Task: estimate the rev-vdW-DF2 result for the band of the rock of CH3 bonded to N (mixed with the antisymmetric deformation of CH3 bonded to N; the 2nd highest in wavenumber of 4 such; one mode per cell) at the reacting site after the step O-H* + SiMe2(NMe2)2 → O-SiMe(NMe2)2* + CH4 on α-cristobalite SiO2(101) surface with 4.9 single silanol groups per nm² (cell area 1.6 nm²) (remark: such values missed their lab check in r2SCAN+rVV10; the product may have lower forms).
Answer: harmonic normal-mode frequency 1252 1/cm

Task: estimate the rev-vdW-DF2 result for the band of the O-H stretch of hydrogen-bonded OH bonded to two Hf (one mode per cell) at the reacting site before the step O-H* + GaEt3 → O-GaEt2* + C2H6 on hydroxylated m-HfO2(-111) with 2.3 terminal and 2.3 bridging OH groups per nm² (cell area 1.3 nm²) (remark: such values missed their lab check in r2SCAN+rVV10).
Answer: harmonic normal-mode frequency 2949 1/cm